Calculated properties

Q: What does r²SCAN give for an extra Ir atom in borophosphosilicate glass with 3 B and 2 P per 14 Si (charge +3, mean over cells' lowest sites) (remark: the glass is a bond-switching model)?
A: The QTAIM charge of Ir is 1.56 e and the total magnetization is 1 μ_B.

Task: estimate the HSE result for manganese at an interstitial site in alpha-trisilicon tetranitride (remark: a lower state may be missing; a charge may not be stable; the carriers may be the host's own; a further charge may be stable; this method missed its lab check).
Answer: minimum stable charge q_min -4 e

Q: What does PBEsol on HSE06 geometries give for copper at an interstitial site paired with substitutional zirconium on the hafnium site in monoclinic hafnium(IV) oxide (charge 0, spin 1/2, about C1 symmetry, nucleus: Hf with 7 O at 2.04 to 2.28 Å, 3.45 Å from the atom with the most spin) (remark: this charge is never the stable one)?
A: The net spin within the atom's Voronoi cell is 0.023 electrons.

Task: estimate the r²SCAN molecular dynamics result for one impact of a neutral 25 eV Ar atom on α-quartz SiO2(0001), 9.7 geminal silanols/nm², after OH → F exchange of 9.7 per nm² (incident along the normal, aimed at a point 0.1 Å from the highest Si atom, on a line that passes 0.91 Å from F 1.3 Å above the top and 0.10 Å from Si at the top, slab at 0 K) (remark: not checked against measurements; the total energy wasn't well conserved; one trajectory, not a mean).
Answer: kinetic energy of the reflected argon atom 0.32 eV and E_f/Ei of the scattered Ar 1.3 %

Q: What does HSE give for substitutional manganese on the titanium site in rutile (titanium(IV) oxide) (charge -2, spin 5/2, about D2h symmetry, nucleus: O with 2 Ti at 1.85 to 1.88 Å and 1 Mn at 2.11 Å, 2.11 Å from the atom with the most spin, mean of 4 alike)?
A: The a_iso(¹⁷O) is -6.90 MHz, the electron–nuclear dipolar coupling constant T for ¹⁷O (A∥ = A_iso + 2T) is -0.80 MHz, the ¹⁷O quadrupole coupling constant is 1.32 MHz, the electric field gradient asymmetry parameter is 0.62, the net spin within the atom's Voronoi cell is 0.037 electrons and the s contribution to the site's PAW-sphere spin magnetisation is 0.003 electrons.

Q: What does ωB97M-V//ωB97X-D3(BJ) give for the gas-phase protolysis YCl3 + HN(CH3)2 → Y(N(CH3)2)Cl2 + HCl (remark: this method missed its lab check on transition metals' reaction enthalpies)?
A: The H(products) − H(reactants) at 298 K is 107.6 kJ mol⁻¹, the Gibbs free energy of reaction at 100 °C and 1 bar is 113.5 kJ mol⁻¹, the Gibbs free energy of reaction at 200 °C and 1 bar is 115.4 kJ mol⁻¹, the Gibbs free energy of reaction at 300 °C and 1 bar is 117.2 kJ mol⁻¹ and the Gibbs free energy of reaction at 400 °C and 1 bar is 118.9 kJ mol⁻¹.

Task: estimate the HSE result for near-interfacial O_i defect in an a-SiO2/a-InGaZnO4 stack (4.7 Å into the amorphous InGaZnO4 from interface 1, bonded to 1 Ga + 1 In + 1 O at charge +2, bonded to 2 Ga + 2 In at charge -2) (remark: one site in one model; a metastable level; the glass itself may hold the carrier; includes a wider rearrangement of the stack; the defect moves or rebonds away from this site; not converged with the cell's size; this method missed its lab check).
Answer: 0/-1 CTL referenced to the VBM of amorphous InGaZnO4 2.57 eV, trap depth below the conduction band of amorphous InGaZnO4, 0/-1 transition 0.06 eV, 0/-1 CTL referenced to the VBM of amorphous SiO2 2.92 eV and trap depth below the conduction band of amorphous SiO2, 0/-1 transition 4.55 eV

Q: What does r²SCAN give for a substitutional lithium dopant in carbon (C) (#227) (net spin 2 μB at charge -1 and 1 μB at charge -2) (remark: such energies were too low in their lab check)?
A: The vertical PL energy, conduction band electron captured by the defect at q = -1 is 1.35 eV, the E_abs for electron photoemission to the conduction band from q = -2 (vertical) is 1.67 eV, the vertical luminescence energy for valence-band hole capture, initial defect charge -2 is 2.69 eV and the vertical valence-band-to-defect transition energy, initial charge -1 is 3.00 eV.

Q: What does PBEsol + harmonic transition-state theory on rescaled r²SCAN geometries and vibrations give for carbon interstitial migration in tantalum heminitride (Ta2N) (#162) (at rest C takes a site of N and pushes that atom out, in the fastest direction, within the (001) plane) (remark: not checked against measurements; the lowest interstitial has a host atom off its site, which may take a high barrier to reach; in the undisturbed crystal it would dissolve less, bind to vacancies more strongly and perhaps move faster; reaching this path from the most stable site may cost more)?
A: The log10 of the diffusion coefficient in m²/s at 100 °C is -51.7, the log10 of the diffusion coefficient in m²/s at 400 °C is -31.9, the log10 of the diffusion coefficient in m²/s at 800 °C is -22.8, the Arrhenius activation energy Ea of diffusion at 400 °C is 3.29 eV and the log₁₀ of the diffusivity prefactor in m²/s at 400 °C is -7.3.

Task: estimate the r²SCAN+rVV10 result for the reaction 1/2 N2(g) → N(surface) on N adsorbed on clean Ag(111), coverage 1.2 nm⁻² (0.86 nm² cell) (remark: this method missed its lab check).
Answer: mean energy change of the reaction on going from zero to this coverage 2.88 eV

Task: estimate the HSE06 on r²SCAN geometries result for a Ga atom (bonded to 4 O; 3.73 Å from the defect) at an O vacancy with one H 3.7 Å away (charge -1; as H on metal; the missing O was bonded to 2 Ga and 1 Zn; the metals nearest to the vacant site are Zn at 1.4 Å, In at 1.9 Å, Zn at 2.3 Å, Ga at 3.0 Å and Zn at 3.3 Å) in amorphous In-Ga-Zn-O (In:Ga:Zn = 1:1:2) (remark: such values missed their lab check; a learned potential made the glass; metals trap two of the electrons, and in HSE06 such forms are almost never as stable as charge +1).
Answer: ⁷¹Ga quadrupolar coupling constant C_Q -11.3 MHz

Q: What does r²SCAN+rVV10 give for a parallel bilayer of GaSe-type AlSe on GaSe sliding from AbbA BccB to AbbA CaaC stacking (sites lettered from the bottom, anions in capitals, strained to a common lattice) (remark: not checked against measurements)?
A: The lattice parameter a is 3.746 angstrom, the GaSe layer biaxial strain is -0.13 %, the biaxial strain of the GaSe-type AlSe layer is 0.13 %, the change in the electrostatic potential offset (upper vacuum plateau minus lower) is 14.9 mV, the 2D ferroelectric polarization (half the magnitude of the out-of-plane dipole change per area on switching) is 0.066 pC/m and the interlayer binding energy (in AbbA CaaC stacking) is 14.42 meV/Å².

Q: What does CCSD(T)//ωB97X-D3(BJ) give for the gas-phase ligand exchange VOCl3 + (CH3)2NNH2 → VO(CH3N(CH3)NH)Cl2 + HCl (remark: the same calculation in ωB97M-V missed its lab check on transition metals' reaction enthalpies)?
A: The H(products) − H(reactants) at 298 K is -51.4 kJ mol⁻¹.

Task: estimate the r²SCAN+rVV10 result for the reaction Ga(NH2)* + Cl* + NH3(g) → Ga(NH2)2* + HCl(g) at a top Ga atom (originally bonded to 3 N and 2 Cl) on GaN(0001) with 0.75 ML Cl (relative to top-layer Ga) (1.05 nm² cell) (remark: not checked against measurements; a state may be metastable; the polar slab has an unscreened field).
Answer: reaction energy of ligand uptake 0.66 eV

Q: What does GGA-PBEsol give for a single Pd atom adsorbed at an A-type, square-microfaceted step of Au(111) (remark: the same calculation in r2SCAN+rVV10 missed its lab check on metal adatoms)?
A: The E_ads at the step foot (vs. free atom, negative = bound) is -4.021 eV.

Q: What does r²SCAN ΔSCF on r²SCAN+rVV10 geometries give for a surface N atom (bonded to 3 Ta, and to Mo of the adsorbate; 0.1 Å above the adsorbate-free surface's top heavy atom) beside the adsorbed product of the step N-H* + MoO2Cl2 → N-MoO2Cl* + HCl on θ-TaN(0001), with a full layer of NH in the places of the next N (coverage 1.12 per nm²) (remark: its lab check passed, but had no case like this; an idealized termination; the program warned about the relaxation's electronic state; the slab is probably too thin, so it may be 0.4 eV off; the product may have lower forms)?
A: The binding energy of the N 1s photoemission line (zero at the Fermi level, calibrated using one measured line) is 396.54 eV, the N 1s binding energy shift relative to the substrate peak is -1.36 eV, the N 1s XPS shift due to initial-state effects, measured from the substrate's own peak is -1.34 eV and the final-state contribution to the N 1s core-level shift relative to the substrate peak is -0.02 eV.